First-principles data

[rev-vdW-DF2] trigonal S2Se2TaW in P3m1, no. 156, neutral selenium-on-tungsten antisite defect, supercell size: 24 atoms, reference: pure elements: formation energy = 4.78 eV